DFT results

CrSbO4 (Cmmm) was studied in r²SCAN + SOC, where its orbital moments (spins along c, Cr) equals -0.027 μB and its orbital moments (spins along [0.91 1 0], Cr) equals -0.026 μB.

Pd2MnIn (Pmmm) was studied in r²SCAN + SOC, where its orbital moments (spins along c, Mn) equals 0.012 μB and its orbital moments (spins along b, Mn) equals 0.013 μB.